Calculated properties

* alpha-cristobalite-like carbon dioxide, (001)-oriented surface, 4.2 Å film: DFT-HSE06 calculated band gap E<sub>g</sub> 7.3 eV
* rhombohedral Al<sub>2</sub>AsSb [R3m], (11-20)-oriented surface, 8.4 Å film: DFT-PBEsol calculated band gap E<sub>g</sub> 0.8 eV
* orthorhombic W<sub>2</sub>Re [Fmmm], (001)-oriented surface, 13.2 Å film: DFT (LDA) calculated band gap E<sub>g</sub> 0.0 eV
* TiSi [Cmmm], (010) surface, 8.4 Å film: WC calculated band gap E<sub>g</sub> 0.0 eV [experimental value: bulk TiSi (Pnma): band gap 0 eV (metallic, no gap)]
* trigonal Hf<sub>2</sub>TiC<sub>3</sub> [P-3m1], (10-10)-oriented surface, 5.5 Å film: DFT-PBEsol calculated band gap E<sub>g</sub> 0.0 eV
* monoclinic InAl<sub>2</sub>N<sub>3</sub> [Cm]: PBE0@PBE calculated band gap E<sub>g</sub> 3.3 eV
* corundum-type In2O3 [R-3c]: DFT-HSE06 calculated band gap E<sub>g</sub> 2.4 eV [experimental value: optical gap 3.7 eV (corundum (α))]
* monoclinic TeSe [C2], (100)-oriented surface, 16.7 Å film: DFT-PBE (remark: doubtful: the gap is so narrow that the bands may be crossed or inverted) calculated band gap E<sub>g</sub> 0.1 eV [experimental value: bulk Se0.5Te0.5 (alloy, P3121): optical gap 0.75 eV (approximate, nominal composition, optical absorption)]
* MgSiO<sub>3</sub> (magnesium metasilicate), (001) surface slab, about 7 Å thick, with S for the outermost O: WC calculated band gap E<sub>g</sub> 1.7 eV
* ullmannite-type PdSbS [P2<sub>1</sub>3], (001)-oriented surface, 12.5 Å film: DFT-r2SCAN (remark: doubtful: the gap is so narrow that the bands may be crossed or inverted) calculated band gap E<sub>g</sub> 0.1 eV
* hexagonal CaFCl [P6<sub>3</sub>/mmc]: DFT-PBEsol calculated band gap E<sub>g</sub> 5.5 eV
* tetragonal Na<sub>2</sub>CuInP<sub>2</sub> [P-4m2]: DFT-HSE06 calculated band gap E<sub>g</sub> 0.8 eV